Simulation summary

| crystal | symmetry | method | result |
|---|---|---|---|
| Zr5Mo | C2/m | PET-OMat-S (machine-learned potential) | Hill-averaged shear modulus GH 24.69 GPa; Young's modulus (Voigt–Reuss–Hill average) 67.53 GPa; Hill-averaged Poisson ratio 0.367; polycrystalline longitudinal elastic wave velocity vl 4.105 km/s; shear sound speed (polycrystalline) 1.879 km/s; elastic Debye temperature θD 225.5 K |
| NiPtAs2 | P-3m1, No. 164 | SevenNet-0 (machine-learned potential) | Hill-averaged shear modulus GH 15.04 GPa; Young's modulus (Voigt–Reuss–Hill average) 43.56 GPa; elastic stiffness coefficient c11 178.5 GPa; elastic stiffness coefficient c12 140.2 GPa; elastic stiffness coefficient c13 102.3 GPa; elastic stiffness coefficient c33 218.2 GPa |
| ordered In0.8Al0.2Sb | I-4m2, No. 119 | DFT (PBEsol) | Hill-averaged shear modulus GH 22.01 GPa; Young's modulus (Voigt–Reuss–Hill average) 56.70 GPa; elastic stiffness coefficient c11 78.30 GPa; elastic stiffness coefficient c12 21.28 GPa; elastic stiffness coefficient c13 34.58 GPa; elastic stiffness coefficient c33 63.56 GPa |
| InGaAlP3 | Cm | GFN1-xTB (tight binding) | Hill-averaged shear modulus GH 33.76 GPa; Young's modulus (Voigt–Reuss–Hill average) 87.53 GPa; Hill-averaged Poisson ratio 0.296; Vickers hardness HV from an empirical formula 5.098 GPa; polycrystalline longitudinal elastic wave velocity vl 5.651 km/s; shear sound speed (polycrystalline) 3.040 km/s |